Simulation summary

The (110) facet of TiCo₃Al₂ [P4/mmm, tetragonal] (film thickness 4.1 Å) was studied in DFT-r2SCAN (remark: doubtful), where its work function φ equals 4.50 eV.